DFT results

Q: What does harmonic transition-state theory on RPBE//rev-vdW-DF2 give for the elementary step BF(ads) + H(ads) → HF(ads) + B(ads) on Rh(100)?
A: The log10(kf/s⁻¹) at 200 °C, per site at unit coverages is -8.1, the log10(kf/s⁻¹) at 300 °C, per site at unit coverages is -4.4, the log10(kf/s⁻¹) at 400 °C, per site at unit coverages is -1.8 and the log10 of the reverse rate constant in s⁻¹ at 300 °C, per site at unit coverages is 5.4.

Task: estimate the harmonic transition-state theory on optB88-vdW//rev-vdW-DF2 result for CH* decomposition to C* and H* over nitrogen-covered Ir(111) (3.9 N adatoms per nm²) (1.03 nm² cell) (remark: the same calculation in rev-vdW-DF2 missed its lab check on clean surfaces' barriers).
Answer: base-10 logarithm of the forward reaction rate constant in s⁻¹ at 200 °C 0.2, base-10 logarithm of the forward reaction rate constant in s⁻¹ at 300 °C 2.5, base-10 logarithm of the forward reaction rate constant in s⁻¹ at 400 °C 4.1 and log10 of the reverse rate constant in s⁻¹ at 300 °C, per site at unit coverages 8.3